Calculated properties

DFT (LDA) predicts that the Ti-W-Ru compound Ti2W2Ru (I4/mmm) (remark: doubtful: it includes the strain energy of another functional's geometry) has a ΔHf of -0.4 eV per atom. B1WC gives BeS (beryllium sulfide) (P42/mnm) a computed Eg of 4.2 eV. Experimentally, BeS (F-43m) has a band gap of 5.5 eV. PET-MAD-S 1.6 (machine-learned potential) gives the indium aluminum nitride InAl2N3 (Imm2) (biaxial ε∥ = +2.4%, (001) plane) a mean atomic volume of 12 A^3/atom. HSEsol gives the Zn-Rh compound ZnRh2 (Fd-3m) a DOS within ~0.2 eV of EF of 0.576 states/eV per atom. DFT (PBEsol) gives the W-Cr compound W3Cr (Fm-3m) (remark: doubtful) an average vF of 3.934 10⁵ m/s. HSE06+D3(BJ) predicts that Ti2ZrS5Se (P3m1) has a computed min. direct gap of 0.523 eV, a Voigt–Reuss–Hill shear modulus of 36.71 GPa, a Young's modulus (Voigt–Reuss–Hill average) of 87.80 GPa, a C11 of 154.6 GPa, a C12 of 29.57 GPa and a C13 of 11.81 GPa. vdW-DF-cx predicts that Sr2SI2 (R-3m) has a lowest q = 0 optical phonon frequency ν_opt (minus sign if imaginary) of 47.77 cm⁻¹. r2SCAN-L predicts that Pt2Mo-type VNi2 (Immm) (-2.4% biaxial strain in the (001) plane, other dimensions held) has a DOS within ~0.2 eV of EF of 0.788 states/eV per atom and an average vF of 3.702 10⁵ m/s. DFT (r2SCAN) predicts that rhombohedral barium bismuthate (uniaxial [0001] strain of +1.6%) has a lowest q = 0 optical phonon frequency ν_opt (minus sign if imaginary) of -44.17 cm⁻¹. DFT (PBEsol) gives Ti2CrFe (Fm-3m) a mean atomic volume of 13 A^3/atom. HSE06+D3 gives the lithium scandium iodide LiScI4 (P2/m) a mean atomic volume of 36 A^3/atom. PET-MAD-S 1.6 (machine-learned potential) predicts that Ti2Ru3Sb2 (R3m) (remark: without LO-TO splitting) has a highest optical phonon frequency at Γ of 272 cm⁻¹.